First-principles data

V_O+2Cl near the interface of a-SiO2 on a-InGaZnO4 (model 2), 1.2 Å into the amorphous InGaZnO4 from interface 1 by DFT-HSE06 (remark: one site in one model; a metastable level; includes a wider rearrangement of the stack; this method missed its lab check) => transition level above valence band of amorphous InGaZnO4 (+2/+1) 1.89 eV, transition level above valence band of amorphous InGaZnO4 (+1/0) 0.64 eV
interstitial O near the a-Al2O3/a-InGaZnO4 interface, 1.5 Å into the amorphous InGaZnO4 from interface 1, bonded to 1 O at charge +2, bonded to 1 Al + 1 Ga at charge -2 by HISS (remark: one site in one model; includes a wider rearrangement of the stack; not converged with the cell's size; the same calculation in HSE06 missed its lab check) => transition level above valence band of amorphous InGaZnO4 (+2/+1) 1.26 eV